Calculated properties

- Mg3ZnS2Se2 [C2]: DFT (LDA) mixing energy relative to Mg2SSe and Zn2SSe in the I-42d structure 15.97 meV per atom